[r2SCAN+U] CrScSr3O6 [#167]: minimum Cr–O interatomic distance = 2.01 Å, minimum Sc–O interatomic distance = 2.14 Å, minimum Sr–O interatomic distance = 2.48 Å
[DFT-r2SCAN] Ni2UB2C [#139]: minimum B–C interatomic distance = 1.51 Å, minimum Ni–B interatomic distance = 2.07 Å, minimum U–C interatomic distance = 2.49 Å
[DFT-r2SCAN] TaBa2O4 [#139]: minimum Ta–O interatomic distance = 2.02 Å, minimum Ba–O interatomic distance = 2.69 Å
[DFT-r2SCAN] gadolinium orthogallate [#62]: minimum Ga–O interatomic distance = 1.98 Å, minimum Gd–O interatomic distance = 2.28 Å
[DFT-r2SCAN] oP10-chromium tetraboride: smallest boron–boron separation d_min = 1.72 Å, minimum Cr–B interatomic distance = 2.04 Å
[DFT-r2SCAN] Sc3Se2S [#71]: minimum Sc–S interatomic distance = 2.53 Å, minimum Sc–Se interatomic distance = 2.69 Å
[DFT-r2SCAN] Sn4P3 [R-3m]: minimum Sn–P interatomic distance = 2.67 Å
[r2SCAN+rVV10] SnLa2Br8 [#12]: minimum La–Br interatomic distance = 2.94 Å, minimum Sn–Br interatomic distance = 2.95 Å
[DFT-r2SCAN] germanium(IV) nitride [#159]: minimum Ge–N interatomic distance = 1.82 Å
[DFT-r2SCAN] delafossite CuYO2 [#166]: minimum Cu–O interatomic distance = 1.81 Å, minimum Y–O interatomic distance = 2.28 Å
[r2SCAN+rVV10] Ga2SO9TeH2 [#11]: minimum H–O interatomic distance = 0.97 Å, minimum S–O interatomic distance = 1.46 Å, minimum Te–O interatomic distance = 1.92 Å, minimum Ga–O interatomic distance = 1.93 Å
[r2SCAN+rVV10] Y2GeI2 [#166]: minimum Y–Ge interatomic distance = 2.89 Å, minimum Y–I interatomic distance = 3.15 Å
[r2SCAN+U] V4O7 [P-1]: minimum V–O interatomic distance = 1.74 Å
[r2SCAN+U] Zn2MnTa2O8 [C2/c]: minimum Ta–O interatomic distance = 1.83 Å, minimum Zn–O interatomic distance = 1.95 Å, minimum Mn–O interatomic distance = 2.16 Å
[r2SCAN+rVV10] Bi10Te3 [#166]: smallest bismuth–bismuth separation d_min = 3.06 Å, minimum Bi–Te interatomic distance = 3.08 Å
[r2SCAN+rVV10] ordered Cd0.5Zn0.5Se [#122]: minimum Zn–Se interatomic distance = 2.45 Å, minimum Cd–Se interatomic distance = 2.64 Å
[DFT-r2SCAN] NiFeP2O8 [#146]: minimum P–O interatomic distance = 1.51 Å, minimum Fe–O interatomic distance = 1.86 Å, minimum Ni–O interatomic distance = 1.86 Å
[r2SCAN+rVV10] ScKGe2Br8 [#2]: minimum Ge–Br interatomic distance = 2.45 Å, minimum Sc–Br interatomic distance = 2.58 Å, minimum K–Br interatomic distance = 3.19 Å
[DFT-r2SCAN] double perovskite PtMgLa2O6: minimum Pt–O interatomic distance = 2.02 Å, minimum Mg–O interatomic distance = 2.05 Å, minimum La–O interatomic distance = 2.41 Å
[r2SCAN+U] perovskite yttrium orthoferrite: minimum Fe–O interatomic distance = 2.01 Å, minimum Y–O interatomic distance = 2.23 Å
[DFT-r2SCAN] Ti8GaC4 [I4/m]: minimum Ti–C interatomic distance = 2.09 Å, minimum Ti–Ga interatomic distance = 2.95 Å
[r2SCAN+rVV10] titanium ditelluride [#186]: minimum Ti–Te interatomic distance = 2.76 Å
[r2SCAN+rVV10] Sr2P2Se6 [R-3]: minimum P–Se interatomic distance = 2.19 Å, minimum Sr–Se interatomic distance = 3.12 Å
[r2SCAN+U] NbTi5O12 [#12]: minimum Ti–O interatomic distance = 1.93 Å, minimum Nb–O interatomic distance = 1.98 Å